Calculated properties

Task: estimate the r2SCAN+rVV10 result for ordered Ba₀.₅Sr₀.₅Cu₂ in Immm.
Answer: electronic density of states near the Fermi level (within about 0.2 eV) 0.391 states/eV per atom

Task: estimate the PBEsol result for AlCu₂CaS₄ in I-42m (in the CaAg₂AlS₄ lattice) (remark: doubtful: the average over energy may be far from the value at the Fermi level itself, and can even change the other way).
Answer: electronic density of states near the Fermi level (within about 0.2 eV) 0.355 states/eV per atom

Task: estimate the r2SCAN result for ZnY₄Ge₃ in P4/mmm.
Answer: electronic density of states near the Fermi level (within about 0.2 eV) 0.673 states/eV per atom

Q: What does r2SCAN give for L11 CuPt (+4.5% biaxial strain parallel to (11-20))?
A: The electronic density of states near the Fermi level (within about 0.2 eV) is 0.426 states/eV per atom, the average band velocity magnitude at EF is 7.812 10⁵ m/s, the strain energy is 59.51 meV/atom and the direction-averaged in-plane stress σip (positive for tension) is 14.51 GPa.